Computed values

Cr3Si-type Mo₃Si by WC (remark: doubtful) → density of states within about 0.2 eV of the Fermi level 0.499 states/eV per atom
Hf4AgCu [P4/mmm] by PBEsol+SOC → density of states within about 0.2 eV of the Fermi level 0.516 states/eV per atom
tetragonal GaGeMo₄ [#123] by rSCAN → density of states within about 0.2 eV of the Fermi level 0.679 states/eV per atom
cubic AlCu₂Rh [#216] by LDA (VWN) → density of states within about 0.2 eV of the Fermi level 0.431 states/eV per atom, mean Fermi velocity 6.501 10⁵ m/s